DFT results

r²SCAN predicts that Mg2Ge (Pnma) (-1.6% (001) biaxial strain) has a cell parameter a of 6.932 Å, a b-axis lattice constant of 4.138 Å, a lattice parameter c of 8.088 Å, a crystal density of 3.471 g/cc, a nearest-neighbor distance averaged over all atoms of 2.701 Å and a shortest Ge nearest-neighbour distance of 2.643 Å. Measurements on unstrained Mg2Ge (Fm-3m) find a density of 3.09 g/cm³ (298 K). HSE06 gives LuKO2 (P63/mmc) (at 10 GPa) a cell parameter a of 3.305 Å, a lattice parameter c of 11.96 Å, a crystal density of 7.227 g/cc, a nearest-neighbor distance averaged over all atoms of 2.332 Å, a shortest K nearest-neighbour distance of 2.656 Å and a maximum distance from K to its first-shell neighbors of 2.656 Å. r²SCAN predicts that ScTe2 (Immm) (+0.5% uniaxial strain along [010]) has a cell parameter a of 3.997 Å, a b-axis lattice constant of 5.997 Å, a lattice parameter c of 13.83 Å, a crystal density of 6.013 g/cc, a nearest-neighbor distance averaged over all atoms of 2.917 Å and a shortest Sc nearest-neighbour distance of 2.891 Å. r²SCAN predicts that Nb7Ni (R-3m) has a cell parameter a of 9.245 Å, a lattice parameter c of 11.10 Å, a crystal density of 8.600 g/cc, a nearest-neighbor distance averaged over all atoms of 2.750 Å, a shortest Nb nearest-neighbour distance of 2.683 Å and a maximum distance from Nb to its first-shell neighbors of 3.272 Å. r²SCAN predicts that Pt7V (Fm-3m) has a cell parameter a of 7.858 Å, a crystal density of 19.39 g/cc, a nearest-neighbor distance averaged over all atoms of 2.778 Å, a shortest V nearest-neighbour distance of 2.778 Å and a maximum distance from V to its first-shell neighbors of 2.778 Å. r2SCAN+rVV10 gives Sc6SeTe8 (P3m1) (-1% (0001) biaxial strain) a cell parameter a of 4.064 Å, a lattice parameter c of 30.50 Å, a crystal density of 5.211 g/cc, a nearest-neighbor distance averaged over all atoms of 2.841 Å, a shortest Sc nearest-neighbour distance of 2.639 Å and a maximum distance from Sc to its first-shell neighbors of 3.035 Å. r²SCAN gives Al6N3P2As (Pmm2) a cell parameter a of 3.056 Å, a b-axis lattice constant of 4.744 Å, a lattice parameter c of 10.28 Å, a crystal density of 3.797 g/cc, a nearest-neighbor distance averaged over all atoms of 2.132 Å and a shortest Al nearest-neighbour distance of 1.948 Å. HSE06+D3 predicts that ordered Ga0.5Al0.5Se0.875S0.125 (P3m1) (+1.5% (0001) biaxial strain) has a cell parameter a of 3.782 Å, a lattice parameter c of 32.73 Å, a crystal density of 3.981 g/cc, a nearest-neighbor distance averaged over all atoms of 2.449 Å, a shortest Ga nearest-neighbour distance of 2.388 Å and a maximum distance from Ga to its first-shell neighbors of 2.496 Å. PBEsol predicts that Hf2Ti2Mn3Ir (Pmmm) (+0.8% biaxial strain in the (100) plane) has a cell parameter a of 3.056 Å, a b-axis lattice constant of 4.377 Å, a lattice parameter c of 8.744 Å, a crystal density of 11.50 g/cc, a nearest-neighbor distance averaged over all atoms of 2.638 Å and a shortest Mn nearest-neighbour distance of 2.597 Å. r²SCAN gives CdCu2GeTe4 (I-42m) a cell parameter a of 6.183 Å, a lattice parameter c of 12.00 Å, a crystal density of 5.957 g/cc, a nearest-neighbor distance averaged over all atoms of 2.614 Å, a shortest Cd nearest-neighbour distance of 2.841 Å and a maximum distance from Cd to its first-shell neighbors of 2.841 Å. As measured, CdCu2GeTe4 (I-42m) has a = 6.127 Å (tetragonal, X-ray diffraction) and a density of 6.05 g/cm³ (tetragonal). r²SCAN predicts that ordered Ga0.75Al0.25P0.625Sb0.375 (R3m) (+1.6% (11-20) biaxial strain) has a cell parameter a of 4.082 Å, a lattice parameter c of 80.87 Å, a crystal density of 4.289 g/cc, a nearest-neighbor distance averaged over all atoms of 2.434 Å, a shortest P nearest-neighbour distance of 2.374 Å and a maximum distance from P to its first-shell neighbors of 2.482 Å. HSE06 gives Cs6TeSO8F2 (F-43m) a cell parameter a of 12.21 Å, a crystal density of 4.097 g/cc, a nearest-neighbor distance averaged over all atoms of 2.261 Å, a shortest S nearest-neighbour distance of 1.478 Å and a maximum distance from S to its first-shell neighbors of 1.478 Å. r²SCAN gives Ni2B (I4/mcm) a cell parameter a of 4.929 Å, a lattice parameter c of 4.214 Å, a crystal density of 8.318 g/cc and a nearest-neighbor distance averaged over all atoms of 2.111 Å. When it is measured, a = 4.99 Å and the density is 8.03 g/cm³ (X-ray). r²SCAN predicts that YGe3 (Cmcm) (-1% biaxial strain in the (100) plane) has a cell parameter a of 4.045 Å, a b-axis lattice constant of 20.87 Å, a lattice parameter c of 3.865 Å, a crystal density of 6.245 g/cc, a nearest-neighbor distance averaged over all atoms of 2.594 Å and a shortest Y nearest-neighbour distance of 2.952 Å. r²SCAN predicts that In2Ga2Al2PN5 (C2) has a cell parameter a of 6.751 Å, a b-axis lattice constant of 28.59 Å, a lattice parameter c of 4.783 Å, a crystal density of 5.320 g/cc, a nearest-neighbor distance averaged over all atoms of 2.004 Å and a β (conventional cell) of 134.9 degrees. PBEsol gives PuSi2 (I41/amd) (remark: not the ground state) a cell parameter a of 3.937 Å, a lattice parameter c of 14.00 Å, a crystal density of 9.189 g/cc and a nearest-neighbor distance averaged over all atoms of 2.538 Å. Experiment gives it a = 3.98, c = 13.58 Å (ThSi2 type) and a density of 9.08 g/cm³ (α, tetragonal, C_c (ThSi2 type), calculated from lattice constants, X-ray). r²SCAN gives Sc3TaCo4 (P4/mmm) a cell parameter a of 3.073 Å, a lattice parameter c of 12.58 Å, a crystal density of 7.708 g/cc, a nearest-neighbor distance averaged over all atoms of 2.633 Å, a shortest Ta nearest-neighbour distance of 2.570 Å and a maximum distance from Ta to its first-shell neighbors of 2.570 Å. r²SCAN predicts that Al5B2P2As5 (R3m) (+1% biaxial strain in the (0001) plane) has a cell parameter a of 3.838 Å, a lattice parameter c of 65.60 Å, a crystal density of 3.531 g/cc, a nearest-neighbor distance averaged over all atoms of 2.287 Å, a shortest P nearest-neighbour distance of 2.292 Å and a maximum distance from P to its first-shell neighbors of 2.368 Å. r²SCAN gives AlNi6Te2 (I4mm) (-1.5% [001] uniaxial strain) a cell parameter a of 3.728 Å, a lattice parameter c of 18.53 Å, a crystal density of 8.183 g/cc, a nearest-neighbor distance averaged over all atoms of 2.480 Å, a shortest Ni nearest-neighbour distance of 2.465 Å and a maximum distance from Ni to its first-shell neighbors of 2.664 Å. r²SCAN gives B5PAs2Sb2 (Imm2) a cell parameter a of 3.475 Å, a b-axis lattice constant of 3.478 Å, a lattice parameter c of 24.75 Å, a crystal density of 5.310 g/cc and a nearest-neighbor distance averaged over all atoms of 2.102 Å. PBEsol gives In2AgMnTe4 (I-42m) a cell parameter a of 6.486 Å, a lattice parameter c of 12.53 Å, a crystal density of 5.689 g/cc and a nearest-neighbor distance averaged over all atoms of 2.706 Å. r2SCAN+D3(BJ) predicts that C2H6Se6 (P21/c) (at 2 GPa) has a cell parameter a of 8.261 Å, a b-axis lattice constant of 3.886 Å, a lattice parameter c of 14.63 Å, a crystal density of 3.751 g/cc, a nearest-neighbor distance averaged over all atoms of 1.526 Å and a shortest C nearest-neighbour distance of 1.442 Å. r²SCAN gives AlIn2Se4 (I-4) a cell parameter a of 6.135 Å, a lattice parameter c of 10.91 Å, a crystal density of 4.630 g/cc and a nearest-neighbor distance averaged over all atoms of 2.489 Å. r²SCAN gives Sn2Ge5Te7 (R-3m) (-2% [0001] uniaxial strain) a cell parameter a of 4.323 Å, a lattice parameter c of 72.48 Å, a crystal density of 6.345 g/cc, a nearest-neighbor distance averaged over all atoms of 3.015 Å, a shortest Ge nearest-neighbour distance of 2.991 Å and a maximum distance from Ge to its first-shell neighbors of 3.000 Å. r²SCAN gives RhThAs (F-43m) a cell parameter a of 6.496 Å, a crystal density of 9.931 g/cc and a nearest-neighbor distance averaged over all atoms of 2.813 Å. r²SCAN predicts that V4NiCoSe8 (P-1) (at 15 GPa) has a cell parameter a of 6.355 Å, a b-axis lattice constant of 6.504 Å, a lattice parameter c of 6.572 Å, a crystal density of 7.493 g/cc, a nearest-neighbor distance averaged over all atoms of 2.355 Å and a shortest Ni nearest-neighbour distance of 2.348 Å. r²SCAN predicts that BiSn2Pd8 (C2/m) (-0.8% [100] uniaxial strain) has a cell parameter a of 14.68 Å, a b-axis lattice constant of 4.105 Å, a lattice parameter c of 6.496 Å, a crystal density of 11.56 g/cc, a nearest-neighbor distance averaged over all atoms of 2.684 Å and a shortest Sn nearest-neighbour distance of 2.666 Å. HSE06 predicts that SnAl2PbO6 (Amm2) has a cell parameter a of 3.396 Å, a b-axis lattice constant of 7.409 Å, a lattice parameter c of 8.937 Å, a crystal density of 7.029 g/cc and a nearest-neighbor distance averaged over all atoms of 1.908 Å. r2SCAN+D3(BJ) predicts that ZrSe2O6 (P-3m1) has a cell parameter a of 5.560 Å, a lattice parameter c of 5.282 Å, a crystal density of 4.053 g/cc, a nearest-neighbor distance averaged over all atoms of 1.733 Å, a shortest O nearest-neighbour distance of 1.691 Å and a maximum distance from O to its first-shell neighbors of 1.691 Å. Experiment gives ZrSe2O6 (phase not stated) a density of 4.3 g/cm³. r²SCAN gives SnW3Ta2 (Cmmm) a cell parameter a of 4.501 Å, a b-axis lattice constant of 13.61 Å, a lattice parameter c of 3.373 Å, a crystal density of 16.59 g/cc and a nearest-neighbor distance averaged over all atoms of 2.803 Å. r²SCAN gives Sc5Co (C2/m) (+1% biaxial strain in the (001) plane) a cell parameter a of 11.20 Å, a b-axis lattice constant of 3.310 Å, a lattice parameter c of 7.629 Å, a crystal density of 3.593 g/cc, a nearest-neighbor distance averaged over all atoms of 2.776 Å and a shortest Co nearest-neighbour distance of 2.633 Å. r²SCAN gives SnCs2Cl3Br (I4mm) a cell parameter a of 5.550 Å, a lattice parameter c of 17.78 Å, a crystal density of 3.462 g/cc and a nearest-neighbor distance averaged over all atoms of 3.022 Å.